DFT results

According to DFT (r2SCAN), I interstitial migration in HfN (hafnium(III) nitride) (Fm-3m, #225) (kick-out geometry at rest (I replaces N, which is ejected), at the highest saddle point of 3D diffusion, nearest neighbours 4 N + 4 Hf, N and Hf host atoms relaxed off their sites) has a closest I-N contact of 2.31 angstrom, a closest I-Hf contact of 2.40 angstrom, an off-center displacement of I from the vacancy at the nearest ideal Hf site of 1.25 angstrom and an off-centre distance of I from the nearest N vacancy site of 1.5 angstrom.